Simulation summary

Compound	Case	Functional	Remark	Isotropic Mo-95 hyperfine coupling constant of the atom with the largest spin density, charge state -1 [MHz]
V_S+H near the h-BN/1L-MoS2 interface	1.5 Å from interface 1 in monolayer MoS2	HSE06+D3(BJ)	one site in one model; this method missed its lab check	27.3